DFT results

With r2SCAN ΔSCF on r2SCAN+rVV10 geometries, we obtain for a surface O atom (bonded to Si, and to Zr of the adsorbate; level with the adsorbate-free surface's top heavy atom; one of 2 alike) beside the adsorbed product of the step O-H* + O-ZrCl3* → (O)2ZrCl2* + HCl (earlier: ZrCl4 binds at O-H and loses Cl as HCl) on α-cristobalite SiO2(101) with 4.9 single silanols per nm² (coverage 0.61 per nm²) (remark: its lab check passed, but had no case like this; the product may have lower forms) an O 1s binding energy (referenced to the vacuum level of the adsorbate-free surface, calibrated to one measured line) of 537.43 eV, an O 1s binding energy shift relative to the substrate peak of -0.54 eV, an O 1s BE shift from the substrate line (initial-state part only) of 0.13 eV and a final-state (screening) contribution to the O 1s binding energy shift from the substrate line of -0.67 eV.
Calculations on a surface O atom (bonded to 3 Mo, and to In of the adsorbate; 0.1 Å above the adsorbate-free surface's top heavy atom; one of 2 alike) beside the adsorbed product of the step InMe3 → InMe2* + Me* on Mo(110)-(2×1) with 0.5 ML of O in threefold hollow sites (surface coverage 0.89 nm⁻²) with RPBE ΔSCF on r2SCAN+rVV10 geometries (remark: its lab check passed, but had no case like this; the product may have lower forms) yield a BE(O 1s) relative to the Fermi edge with single-line experimental calibration of 530.58 eV.
With PBEsol ΔSCF on r2SCAN+rVV10 geometries, we obtain for a surface O atom (bonded to H and 3 La; 0.3 Å below the adsorbate-free surface's top heavy atom) beside the adsorbed product of the step O-H* + TaCl5 → O-TaCl4* + HCl on (0001)-oriented hexagonal La$_{2}$O$_{3}$ with a hydroxylated surface carrying 10.0 OH sites per nm² (surface coverage 0.83 nm⁻²) (remark: its lab check passed, but had no case like this; one of several forms of this termination; the surface is metastable, as it has a lower form; the product may have lower forms; a little less sure, as it converged slowly) an O 1s binding energy (referenced to the vacuum level of the adsorbate-free surface, calibrated to one measured line) of 534.21 eV.
With r2SCAN ΔSCF on r2SCAN+rVV10 geometries, we obtain for a surface O atom (bonded to H and 2 Zr, and to Zr of the adsorbate; level with the adsorbate-free surface's top heavy atom) beside the adsorbed product of the step O-H* + ZrCp(NMe2)3 → O-Zr(C5H5)(NMe2)2* + HNMe2 on hydroxylated monoclinic ZrO2(001), with 7.5 bridging OH per nm² (coverage 0.93 per nm²) (remark: its lab check passed, but had no case like this; the product may have lower forms) an O 1s binding energy (referenced to the vacuum level of the adsorbate-free surface, calibrated to one measured line) of 536.97 eV, an O 1s binding energy shift relative to the substrate peak of 1.95 eV, an O 1s BE shift from the substrate line (initial-state part only) of 0.96 eV and a final-state (screening) contribution to the O 1s binding energy shift from the substrate line of 0.99 eV.
With r2SCAN ΔSCF on r2SCAN+rVV10 geometries, we obtain for a surface O atom (bonded to Ti, and to Mg of the adsorbate; 0.3 Å below the adsorbate-free surface's top heavy atom) beside the adsorbed product of the step O-H* + MgCp2 → O-Mg(C5H5)* + CpH on hydroxylated anatase TiO$_{2}$ (001) facet with 4.7 singly coordinated OH groups per nm² (surface coverage 0.78 nm⁻²) (remark: its lab check passed, but had no case like this; the real surface's full reconstruction is left out; the product may have lower forms) an O 1s binding energy (referenced to the vacuum level of the adsorbate-free surface, calibrated to one measured line) of 535.10 eV, an O 1s binding energy shift relative to the substrate peak of -0.55 eV, an O 1s BE shift from the substrate line (initial-state part only) of -1.01 eV and a final-state (screening) contribution to the O 1s binding energy shift from the substrate line of 0.46 eV.
Calculations on a surface O atom (bonded to 3 Hf; 3.9 Å below the adsorbate-free surface's top heavy atom) beside intact adsorbed Ta(NMe2)5 on HfO$_{2}$ (amorphous, 6.7 surface OH per nm²) (surface coverage 0.84 nm⁻²) with r2SCAN ΔSCF on r2SCAN+rVV10 geometries (remark: its lab check passed, but had no case like this; one small patch, and a learned potential made the glass; a bond of the surface opens) yield an O 1s binding energy (referenced to the vacuum level of the adsorbate-free surface, calibrated to one measured line) of 534.25 eV, an O 1s binding energy shift relative to the substrate peak of -0.10 eV, an O 1s BE shift from the substrate line (initial-state part only) of -0.15 eV and a final-state (screening) contribution to the O 1s binding energy shift from the substrate line of 0.05 eV.
Calculations on a surface O atom (bonded to H and Si, and to Al of the adsorbate; donating an H bond to O; 1.3 Å below the adsorbate-free surface's top heavy atom) beside intact adsorbed AlMe2Cl on NH$_{2}$-, OH- and NH-terminated amorphous Si$_{2}$N$_{2}$O (1.7, 3.4 and 3.4 per nm², respectively) (surface coverage 0.85 nm⁻²) with HSE06 ΔSCF on r2SCAN+rVV10 geometries (remark: its lab check passed, but had no case like this; one small patch, and a learned potential made the glass; the surface is metastable, as it has a lower form) yield an O 1s binding energy (referenced to the vacuum level of the adsorbate-free surface, calibrated to one measured line) of 537.80 eV and an O 1s binding energy shift relative to the substrate peak of 1.48 eV.
Calculations on a surface O atom (bonded to Ga, and to Si of the adsorbate; 0.4 Å below the adsorbate-free surface's top heavy atom; one of 2 alike) beside the adsorbed product of the step O-H* + O-SiCl3* → (O)2SiCl2* + HCl (earlier: SiCl4 binds at O-H and loses Cl as HCl) on InGaZnO$_{4}$ (amorphous, 6.9 surface OH per nm²) (surface coverage 0.86 nm⁻²) with HSE06 ΔSCF on r2SCAN+rVV10 geometries (remark: its lab check passed, but had no case like this; one small patch, and a learned potential made the glass; the surface is metastable, as it has a lower form; the product may have lower forms) yield an O 1s binding energy (referenced to the vacuum level of the adsorbate-free surface, calibrated to one measured line) of 536.07 eV and an O 1s binding energy shift relative to the substrate peak of 1.53 eV.
Calculations on a surface O atom (bonded to H and Al, and to Mo of the adsorbate; 0.5 Å below the adsorbate-free surface's top heavy atom) beside intact adsorbed MoCl5 on Al$_{2}$O$_{3}$ (amorphous, 7.2 surface OH per nm²) (surface coverage 0.90 nm⁻²) with HSE06 ΔSCF on r2SCAN+rVV10 geometries (remark: its lab check passed, but had no case like this; one small patch, and a learned potential made the glass; the surface is metastable, as it has a lower form) yield an O 1s binding energy (referenced to the vacuum level of the adsorbate-free surface, calibrated to one measured line) of 537.40 eV and an O 1s binding energy shift relative to the substrate peak of 1.41 eV.
Calculations on a surface O atom (bonded to 2 Ga, and to C of the adsorbate; 0.9 Å above the adsorbate-free surface's top heavy atom) beside intact adsorbed HCOOH on bare (010)-oriented β-Ga$_{2}$O$_{3}$ surface (surface coverage 0.73 nm⁻²) with PBEsol ΔSCF on r2SCAN+rVV10 geometries (remark: its lab check passed, but had no case like this; the surface is metastable, as it has a lower form; at best metastable, as a reacted form is lower; a bond of the surface opens) yield an O 1s binding energy (referenced to the vacuum level of the adsorbate-free surface, calibrated to one measured line) of 537.81 eV and an O 1s binding energy shift relative to the substrate peak of 1.38 eV.
With HSE06 ΔSCF on r2SCAN+rVV10 geometries, we obtain for a surface O atom (bonded to H and 3 Zn; level with the adsorbate-free surface's top heavy atom) beside reacted HCOOH (split into CHO2 (on Zn) and H (on O)) on bare wurtzite ZnO(10-10) (coverage 0.75 per nm²) (remark: other products may be lower) an O 1s binding energy (referenced to the vacuum level of the adsorbate-free surface, calibrated to one measured line) of 537.59 eV and an O 1s binding energy shift relative to the substrate peak of 2.22 eV.
With RPBE ΔSCF on r2SCAN+rVV10 geometries, we obtain for an O atom (bonded to C, and to Pd of the surface; accepting an H bond from O) of intact adsorbed hexafluoroacetylacetone (enol) on bare Pd(111) (coverage 0.95 per nm²) (remark: its lab check passed, but had no case like this) a BE(O 1s) relative to the Fermi edge with single-line experimental calibration of 530.26 eV.
With PBEsol ΔSCF on r2SCAN+rVV10 geometries, we obtain for an O atom (in H3OSi; bonded to H and Si) of reacted SiH3(OH) (split into H3OSi (on Cu) and H (on Cu)) on clean Cu(111) (surface coverage 1.14 nm⁻²) (remark: its lab check passed, but had no case like this; other products may be lower) a BE(O 1s) relative to the Fermi edge with single-line experimental calibration of 531.41 eV.
With RPBE ΔSCF on r2SCAN+rVV10 geometries, we obtain for an O atom (in C5H7O2; bonded to C, and to Ir of the surface; O-C 1.26 Å, O-surface Ir 2.16 Å) of the adsorbed product of the step Cu(acac)2 → Cu(acac)* + acac* on clean Ir(111) (surface coverage 0.98 nm⁻²) (remark: its lab check passed, but had no case like this; the product may have lower forms) a BE(O 1s) relative to the Fermi edge with single-line experimental calibration of 530.98 eV.
Calculations on an O atom (in C5MoO5; bonded to C, and to Si of the surface; O-C 1.35 Å, O-surface Si 1.66 Å) of reacted Mo(CO)6 (split into C5MoO5 (on N and Si) and CO (on N and Si)) on bare (0001)-oriented β-Si$_{3}$N$_{4}$ surface (surface coverage 0.67 nm⁻²) with HSE06 ΔSCF on r2SCAN+rVV10 geometries (remark: its lab check passed, but had no case like this; the surface is metastable, as it has a lower form; other products may be lower) yield an O 1s binding energy (referenced to the vacuum level of the adsorbate-free surface, calibrated to one measured line) of 538.20 eV.
Calculations on an O atom (bonded to C and Si; one of 2 alike) of intact adsorbed Si(OEt)4 on clean NiSi(010) slab (Miller indices referred to the Pnma cell with b shortest) (surface coverage 0.44 nm⁻²) with r2SCAN ΔSCF on r2SCAN+rVV10 geometries (remark: its lab check passed, but had no case like this; the thin slab distorts; the surface is metastable, as it has a lower form) yield a BE(O 1s) relative to the Fermi edge with single-line experimental calibration of 533.85 eV.
With PBEsol ΔSCF on r2SCAN+rVV10 geometries, we obtain for a surface O atom (bonded to 2 Ta; 2.0 Å below the adsorbate-free surface's top heavy atom) beside the adsorbed product of the step O-H* + O-AlMe2* → (O)2AlMe* + CH4 (earlier: AlMe3 monomer binds at O-H and loses Me as CH4) on Ta$_{2}$O$_{5}$ (amorphous, 4.7 surface OH per nm²) (surface coverage 0.79 nm⁻²) (remark: its lab check passed, but had no case like this; one small patch, and a learned potential made the glass; the surface is metastable, as it has a lower form; the product may have lower forms) an O 1s binding energy (referenced to the vacuum level of the adsorbate-free surface, calibrated to one measured line) of 535.01 eV and an O 1s binding energy shift relative to the substrate peak of -0.33 eV.
With PBEsol ΔSCF on r2SCAN geometries, we obtain for an O atom (bonded to 2 Ti at 2.14 to 2.33 Å and 3 Zr at 2.22 to 2.37 Å; 2.4 Å from the defect's centre; 1.5 Å outside the electrode's outer plane that the polarization points towards) at a Ti vacancy (in the electrode's outer plane that the polarization points towards) in a stack of TiN(111)/orthorhombic Hf$_{0.5}$Zr$_{0.5}$O$_{2}$/TiN(111) stack (remark: atoms' shifts narrowly missed their lab check; one small model of the interface; atoms move off their sites; the stack's own moments are left out; the oxide's binding energies are probably too high) an O 1s XPS peak position in binding energy (E$_{F}$ = 0, calibrated to one measured peak) of 531.41 eV.